Heusler Rh2MnGe (space group Fm-3m) by r²SCAN, from the Fermi surface → average plasma frequency ωp 4.68 eV
Zr2CuAl5 (space group Pbam, No. 55) by r²SCAN, from the Fermi surface → average plasma frequency ωp 4.82 eV
Heusler Rh2MnSn (space group Fm-3m) by r²SCAN, from the Fermi surface → average plasma frequency ωp 4.84 eV
LuScIr2 (space group P4/mmm) by r²SCAN, from the Fermi surface → average plasma frequency ωp 4.39 eV
BaAg3Al2 (space group Cmcm, No. 63) by r²SCAN, from the Fermi surface → average plasma frequency ωp 3.40 eV
CaNi2Al (space group Pmma, No. 51) by r²SCAN, from the Fermi surface → average plasma frequency ωp 4.37 eV
Ti3IrN (space group Cmcm) by r²SCAN, from the Fermi surface → average plasma frequency ωp 2.70 eV
Fe4Co5 (space group I4/mmm, No. 139) by r²SCAN, from the Fermi surface → average plasma frequency ωp 6.50 eV
La4PtCu3 (space group Pmm2, No. 25) by r²SCAN, from the Fermi surface → average plasma frequency ωp 3.41 eV
PrCuSi (space group P63/mmc) by r²SCAN, from the Fermi surface → average plasma frequency ωp 2.86 eV
Zr3Ti2Si3 (space group P63/mcm, No. 193) by r²SCAN, from the Fermi surface → average plasma frequency ωp 2.26 eV
YIr2Si2 (space group I4/mmm) by r²SCAN, from the Fermi surface → average plasma frequency ωp 4.46 eV
TaAl2 (space group Pnma) by r²SCAN, from the Fermi surface → average plasma frequency ωp 3.94 eV
Mn3Al2Ge (space group P4/mmm) by r²SCAN, from the Fermi surface → average plasma frequency ωp 3.47 eV
BaSr2Al5 (space group P63/mmc, No. 194) by r²SCAN, from the Fermi surface → average plasma frequency ωp 2.86 eV
Sc2Rh5Sn (space group Pbam) by r²SCAN, from the Fermi surface → average plasma frequency ωp 2.96 eV
Fe5Co4 (space group I4/mmm, No. 139) by r²SCAN, from the Fermi surface → average plasma frequency ωp 6.62 eV
MnCo2Al4 (space group R-3m, No. 166) by r²SCAN, from the Fermi surface → average plasma frequency ωp 4.13 eV
CoCu3Al4 (space group Im-3m) by r²SCAN, from the Fermi surface → average plasma frequency ωp 5.81 eV
L21 Fe2CrAl by r²SCAN, from the Fermi surface → average plasma frequency ωp 3.45 eV
Ti4Rh3 (space group R-3) by r²SCAN, from the Fermi surface → average plasma frequency ωp 2.88 eV
RhIr2 (space group Immm, No. 71) by r²SCAN, from the Fermi surface → average plasma frequency ωp 8.55 eV
MnCo5Ga6 (space group Immm, No. 71) by r²SCAN, from the Fermi surface → average plasma frequency ωp 2.82 eV
Ta2Rh5Ge (space group P4/mmm, No. 123) by r²SCAN, from the Fermi surface → average plasma frequency ωp 4.44 eV